Computed values

According to RPBE, MgZn₄O₅ [I-4] (remark: doubtful: it includes the strain energy of another functional's geometry) has a formation energy per atom of -1.5 eV atom⁻¹.
At the SevenNet-l3i5 (machine-learned potential) level, NbRh [Pmma] shows a formation energy per atom of -0.4 eV atom⁻¹.
At the GGA-PBE level, Ti [P6/mmm] (+3% biaxial strain in the (10-10) plane, other dimensions held) (remark: without LO-TO splitting) shows an ω_max(Γ) of 201 1/cm.
At the r2SCAN meta-GGA level, AlB2-type VB₂ [P6/mmm] (uniaxial [1-100] strain of +1.6%) shows a N(E) within ~0.2 eV of EF of 0.384 states/eV per atom, a mean Fermi speed of 5.064 10⁵ m/s, an E_strained − E_unstrained of 3.798 meV atom⁻¹ and a uniaxial tensile stress (negative in compression) of 10.05 GPa.